LAK predicts that HfAu₂ (#139) has a DOS within ~0.2 eV of EF of 0.455 states/eV per atom and an avg. Fermi velocity vF of 3.346 10⁵ m/s.

DFT-PBE gives Ti₂IrNiSi₂ (#11) (-0.75% uniaxial strain along [001]) a lattice parameter a of 6.241 Å, a unit cell dimension b of 3.770 Å, a lattice parameter c of 7.109 Å, a density ρ of 7.999 g/cc, a mean nearest-neighbour (NN) spacing of 2.430 Å and a minimum first-shell coordination distance d_min of Si of 2.303 Å.

PET-MAD-S 1.6 (machine-learned potential) predicts that Sc₂In₃AlN₆ (#25) has a lowest ω_opt(Γ) (< 0 if imaginary) of -200.0 cm^-1.

DFT-PBE gives Nb₇Mn₆B₆C₂ (#175) a cell volume per atom of 10.8 Å3/atom.

DFT-PBE predicts that CrNbO₄ (#65) has a lowest ω_opt(Γ) (< 0 if imaginary) of -100.3 cm^-1.

DFT-PBEsol predicts that WTaIrPt (Pmm2) (at 4 GPa) has a computed energy gap of 0.00 eV.

DFT-r2SCAN gives an ultrathin sheet of SnGe₂TeS₂Se₃ (on the lattice of SnPt2TeS2Se3) a DOS within ~0.2 eV of EF of 0.186 states/eV per atom.

DFT-PBEsol predicts that HfGe₂WO₈ (#35) has a cell volume per atom of 10.8 Å3/atom.